| Compound | Space group | Theory | Maximum longitudinal piezoelectric modulus e_max [C m⁻²] | max. longitudinal piezoelectric d coefficient [pC/N] | Largest longitudinal piezoelectric voltage constant (g_33,max) [mV m/N] | Largest shear piezoelectric strain coefficient in any orientation [pC/N] | Piezoelectric d coefficient for hydrostatic loading [pC/N] | max. k_t² [%] |
|---|---|---|---|---|---|---|---|---|
| Ba3TiO5 | Amm2 | r²SCAN | 4.39 | 49.7 | 51.9 | 101.8 | 23.3 | 17.0 |
| Li3BiBrCl5 | P1 | GGA-PBEsol | 0.13 | 8.5 | 72.0 | 35.9 | 5.5 | 0.5 |